| Crystal | Space group | Functional | Result |
|---|---|---|---|
| C20H16N14Ni | P-1 | r2SCAN+rVV10 | formation enthalpy 0.15 eV per atom |
| Zr2FeRu5B2 | P4/mbm | r²SCAN | maximum spin moment within an atomic sphere 3.12 μ_B; mean spin-splitting energy over the uppermost 1 eV of the occupied bands 0.015 eV; avg. spin splitting (CBM to CBM + 1 eV) 0.023 eV; maximum current spin polarization 0.0 %; E(best non-AM order) − E(best AM order) 19 meV per magnetic atom |
| K₉Eu₃Si₁₂O₃₂F₂ | P1̄, #2 | r2SCAN shifted to the HSE06 gap | long-wavelength index of refraction 1.51; high-frequency relative permittivity 2.28; RI at 589 nm 1.52; birefringence in the long-wavelength limit 0.018; birefringence value (Δn) at λ = 589 nm 0.020; Abbe number (νd) 72 |
| K₄PbNp₃O₁₂ (potassium lead neptunium oxide) | Im3̄m, #229 | r2SCAN+U | average Bader volume of K 19.0 Å3; average Bader volume of Pb 19.8 Å3; average Bader volume of Np 14.1 Å3; average Bader volume of O 15.5 Å3 |
| Y₂ScPt₇P₃ (yttrium scandium platinum phosphide) | I4̄m2, #119 | r²SCAN | 450 nm reflectance 47 %; 550 nm reflectance 52 %; 633 nm reflectance 51 %; 650 nm reflectance 51 % |
| Fr₂AgF₆ (francium silver fluoride) | I4/mmm, #139 | HSE | calculated direct gap Eg^dir 2.01 eV; calculated band gap including spin-orbit coupling 2.00 eV |
| Na3Bi2ScS6 | C2/m | r²SCAN | calculated Eg 2.24 eV |
| Y₃ScSi₂ (yttrium scandium silicide) | Immm, #71 | r²SCAN | elastic shear modulus 50.3 GPa; E-modulus 122 GPa; Poisson's ratio σ 0.22; volumetric mass density 4.20 g/cm³; incompressibility K 71.1 GPa; elastic anisotropy index Aᵁ 0.20 |